Crystal	Symmetry	System	Method	Result
Sr2AgAl	Fm-3m, cubic	-	MACE-MPA-0 (machine-learned potential)	ΔEf -0.16 eV/atom
Mg8Cu2AlZn	P422, tetragonal	-1% uniaxial strain parallel to [001]	r2SCAN+D3(BJ)	electronic density of states near the Fermi level (within about 0.4 eV) 0.338 states/eV per atom
Ti2N2S	P-3m1, trigonal	-	PET-OMAD-S (machine-learned potential)	average volume per atom 11.8 Å³ per atom
tetragonal silver gallium sulfide	-	+1.5% uniaxial strain parallel to [001]	N12	strain-induced change in total energy 0.456 meV atom⁻¹; uniaxial stress (tension positive) 0.581 GPa